* amorphous-phase La2O3, reaction La-O + HF → La-F + H-O of one molecule with one La-O bond, at one 2.39 Å bond picked as typical, with the attacked La bonded to 6 O, and the leaving O to 4 La at angles of 91°, 99° and 159° to the bond: PBE0-D3(BJ) on r2SCAN+rVV10 geometries (remark: a learned potential made the glass) calculated zone-centre energy gap of the cell prior to the molecule's arrival 5.65 eV
* amorphous phase of In-Ga-Zn-O with 1:2:1 cation stoichiometry, O atom (bonded to 1 In, 1 Ga and 1 Zn; 2.92 Å from the defect) at an O vacancy holding one H (charge -1; as H on metal; the missing O was bonded to 1 Ga and 3 Zn; nearest metals Zn at 1.7 Å, Zn at 1.8 Å, Zn at 2.3 Å, Ga at 2.8 Å and In at 3.5 Å): r²SCAN (remark: such values missed their lab check; a learned potential made the glass; metals trap two of the electrons, and in HSE06 such forms are almost never as stable as charge +1) ¹⁷O quadrupolar coupling constant C_Q 5.41 MHz, asymmetry parameter η of the electric field gradient tensor 0.17
* N on O's site in amorphous In-Ga-Zn oxide (In:Ga:Zn = 2:2:1), at an O site originally bonded to Ga at 1.85 Å, Ga at 1.86 Å, In at 2.25 Å, Fermi level at the conduction band minimum, against ½N2 and ½O2: HSE (remark: a learned potential made the glass; not checked against measurements, and a related check on crystals missed; one site in one model) E_form, charge state +1 5.81 eV, E_form, charge state -1 4.09 eV
* gaseous GaH2Cl⁺, doublet, cation of: chlorodihydridogallium: ωB97X-D3(BJ) maximum Hirshfeld spin population on a single H atom 0.38, Hirshfeld spin population on the Cl atom 0.43
* 0.463 at.% B-substituted Ge (Fd-3m, impurity density 2.0×10²⁰ cm⁻³), periodic array of neutral dopants, at the undoped r2SCAN lattice, no spin-orbit coupling, conduction band edge taken at L: LAK on r2SCAN geometries (remark: the same calculation in HSE06 missed its lab check) calculated change in Eg on adding as many holes to the undoped host in jellium 0.001 eV, blue shift of the absorption edge of the undoped host at the same hole concentration in jellium 0.282 eV, hole optical mass in the jellium-doped pure host at equal carrier density 0.268 m_0, unscreened plasma energy of the undoped host at the same hole concentration with a jellium background 1.02 eV
* amorphous phase of In-Ga-Zn-O with 1:3:6 cation stoichiometry, O atom (bonded to 1 Ga and 2 Zn at 1.81 to 1.93 Å), defect-free, quenched sample 1: r²SCAN (remark: such values missed their lab check; a learned potential made the glass) ¹⁷O quadrupolar coupling constant C_Q 5.11 MHz, asymmetry parameter η of the electric field gradient tensor 0.42
* O vacancy near the monoclinic-HfO2(001)/amorphous-SiO2 interface, 2.2 Å into the amorphous SiO2 from interface 1, total charge 0, reaction: Si-Si + H2O → Si-OH + H-Si: r²SCAN (remark: one path at one site in one model; a route with other bond changes is lower; an end point may not be fully relaxed; may include a change elsewhere in the stack; not checked against measurements) relative energy of the transition state (zero: separated neutral site and H2O gas molecule) 1.26 eV
* a-Ta2O5 with an OH site density of 4.7 sites/nm², bis(ethylcyclopentadienyl)ruthenium adsorbed on a full inhibitor layer of butanethiol (bound by BuSH + OH* → C4H9S* + H2O; 3.1 per nm²), less one molecule per cell,, 1.27 nm² cell: transition-state theory on r2SCAN+rVV10 (remark: not checked against measurements; one patch of a glass that a learned potential made; the slab has a lower form; with estimated vibrations) Arrhenius desorption activation energy of the intact molecule at 250 °C 1.26 eV, log10 A (s⁻¹), molecular desorption, 250 °C 18.2, decadic logarithm of the molecular desorption rate constant in s⁻¹ at 150 °C 3.2, decadic logarithm of the molecular desorption rate constant in s⁻¹ at 250 °C 6.1, decadic logarithm of the molecular desorption rate constant in s⁻¹ at 350 °C 8.1